Computed values

compound & symmetry & system & theory & computed smallest direct gap [eV] \\
\hline
Cd2Hg2ZnS5 & I-4m2 & -1% biaxial strain in the (001) plane & r²SCAN & 0.870 \\